Simulation summary

## α-Al2O3 (R-3c), C on Al's site next to Ge on Al's site, in its lowest form at each charge
r²SCAN results
remark: not checked against measurements
(+2/+1) level relative to the valence band maximum: 3.49 eV
∂(ε(+2/+1) − E_VBM)/∂P: -18 meV/GPa
∂(E_CBM − ε(+2/+1))/∂P: 68 meV/GPa

## wurtzite GaN (P63mc), Ca on Ga's site next to Cd on Ga's site, in its lowest form at each charge
HSEsol results
remark: the spin is unsure; not checked against measurements
(0/-1) level relative to the valence band maximum: 0.38 eV
∂(ε(0/-1) − E_VBM)/∂P: -1 meV/GPa
∂(E_CBM − ε(0/-1))/∂P: 38 meV/GPa